DFT results

PET-MAD-S 1.6 (machine-learned potential) gives the (110) surface of Ir2Sn3 [C2/c] (10.3 Å film) a surface energy of 1.3 J/m².
HISS predicts that Zr substituting for Ag in L12 Pt3Ag [Pm-3m] (1 in 8) has a density of states within about 0.4 eV of the Fermi level of 0.600 states/eV per atom.
PET-OMat-S+D3(BJ) (machine-learned potential) predicts that HfVSnS6 [Cm] has a volume of 20 Å³ per atom.
v2-sregTM gives an arsenic dopant on a phosphorus site (AsP) (next to 2 Sc and 4 Zr) in tetragonal ZrScP2 [No. 123] (1 in 16) a density of states within about 0.4 eV of the Fermi level of 0.328 states/eV per atom.
DFT-HSE06 predicts that the (10-10) surface plane of hexagonal Co5Mo [No. 189] (7.5 Å film) has a density of states within about 0.2 eV of the Fermi level of 0.293 states/eV per atom, a spin polarisation near the Fermi level of 11.71 % and a largest spin moment on one atom of 2.126 μB.
DFT-HSE06 predicts that the (010) surface plane of monoclinic PbLi2GeS3Se [No. 8] (13.8 Å film) has a calculated band gap of 2.8 eV.
DFT-HSE06 predicts that the (110) surface plane of tetragonal Ni5Co [No. 123] (3.5 Å film) (remark: doubtful: the run may have ended in a false, metastable or unconverged electronic or spin state) has a net moment of 1.1 μB per atom.
PBEsol+DMFT predicts that a boron dopant on a nitrogen site (BN) (next to 4 Cr, 1 Ti and 1 Zr) in tetragonal ZrTiCrN3 [No. 107] (1 in 15) has a largest lasting moment of a d shell in the paramagnet of 2.578 μB and a largest instantaneous moment of a d shell of 2.886 μB.
DFT-PBEsol predicts that an iron dopant on a molybdenum site (FeMo) in cubic RhMoTaTi [No. 216] (1 in 8) has a substitution energy of 0.5 eV.
DFT-HSE06 predicts that the (11-20) surface plane of rhombohedral ordered PbS0.5Te0.5 [No. 160] (8.5 Å film) has a surface energy of 0.2 J/m².
r2SCAN+D3(BJ) gives monoclinic Mo2TaSe6 [No. 8] an energy of formation of -0.8 eV per atom.
DFT-PBEsol predicts that a zinc dopant on a tin site (ZnSn) in tetragonal SnRh2Y [No. 123] (1 in 8) has a density of states within about 0.4 eV of the Fermi level of 0.494 states/eV per atom.